First-principles data

Task: estimate the DFT (PBEsol) result for a (101̄0)-oriented film of W₆Ta (about 10 Å thick ({541} on the underlying cubic axes), with Nb for the outermost W).
Answer: work function 4.32 eV

Task: estimate the r2SCAN+rVV10 result for Fe₂K₆O₅ (Cm, No. 8).
Answer: largest local spin magnetic moment μ_spin 3.292 Bohr magnetons

Task: estimate the DFT (PBEsol) result for GaMnVC (P3̄m1, No. 164).
Answer: N(E) within ~0.4 eV of E_F 0.589 states/eV per atom, spin polarisation of the electronic states near the Fermi level -2.29 % and largest local spin magnetic moment μ_spin 2.035 Bohr magnetons

Task: estimate the DFT-LDA result for TaW8 (I4/mmm).
Answer: N(E) within ~0.4 eV of E_F 0.406 states/eV per atom

Task: estimate the DFT (PBEsol) result for the neutral sulfur vacancy (site 2 of 5) in Pb₄Mg₂S₅Se (Pmm2, No. 25) (24-atom cell) (remark: doubtful).
Answer: theoretical largest energy gap near the Fermi level 0.253 eV

Task: estimate the DFT (r2SCAN) result for Rb2OsO4 (I-42m).
Answer: CBM effective mass 3.24 m0

Q: What does hybrid DFT (HSE06) give for InPdTiMg (P4mm, No. 99)?
A: The E_form is -0.45 eV/atom.

Q: What does AK13 give for GaAl3InBP6 (Cm)?
A: The CBM effective mass is 0.42 m0.